Calculated properties

| formula | space group | system | method | remark | result | expt. |
|---|---|---|---|---|---|---|
| hexagonal PPdSr | P6̄m2, no. 187 | - | DFT-r2SCAN | - | lattice parameter a 4.134 Å; c 4.468 Å; ρ 5.650 g cm⁻³; nearest-neighbor distance averaged over all atoms 2.681 Å; shortest interatomic contact 2.387 Å | - |
| hexagonal-diamond germanium | - | - | rev-vdW-DF2 | - | threshold energy for strong absorption (10 per micrometer) 1.414 eV; optical reflectance for 589 nm light 48.47 %; optical constant n at 589 nm 5.110; k (589 nm) 1.528; optical constant n at 193 nm 0.838; k (193 nm) 2.477 | Ge (Fd-3m): refractive index = 4.1 (infrared) |
| monoclinic Hf₂N₄ScZr | P2/m, no. 10 | V(Hf)⁰ center (site 1 of 2), simulation box of 32 atoms | r2SCAN+SOC | - | density of electronic states g(E) within roughly 0.4 eV on either side of the Fermi level 0.229 states/eV per atom | - |
| tetragonal CaCr₂O₈Sr | I4̄m2, no. 119 | (100) slab, 3.7 Å thick film | HSEsol | - | computed energy gap 4.50 eV | - |
| Ti2Pt2Pd | P4/mbm | (100) surface, 7.3 Å film | r2SCAN+SOC | - | workfunction 4.42 eV | - |
| monoclinic Ta₂TiW₄ | C2/m, no. 12 | (001) slab, 7.1 Å thick film | optPBE-vdW | doubtful: it includes the strain energy of another functional's geometry | surface energy γ 3.48 J/m^2 | - |
| LiLaPd | P-62m | - | OFR2 | - | density of electronic states g(E) within roughly 0.4 eV on either side of the Fermi level 0.603 states/eV per atom | - |
| CoNiB | Fdd2 | (010) surface, 9.2 Å film | DFT (LDA) | - | workfunction 5.61 eV | - |